Computed values

- melt-quenched amorphous InGaZnO4 (quench rate 3 K/ps), O atom (neighbours Ga at 1.82 Å (which has 3 O), Ga at 1.89 Å (4 O), Zn at 2.18 Å (4 O); 2.22 Å from the defect) at an O vacancy holding one H (charge 0; as H on metal; the missing O was bonded to 1 In, 1 Ga and 1 Zn; nearest metals Zn at 1.7 Å, In at 2.0 Å, Ga at 2.4 Å, Ga at 3.4 Å and Ga at 3.6 Å): LAK on r2SCAN geometries (remark: a learned potential made the glass; this form is never the stable one in HSE06) s-orbital spin population in the atom's PAW sphere 0.004 electrons, p contribution to the atom's net spin in its projector augmented-wave (PAW) sphere 0.082 electrons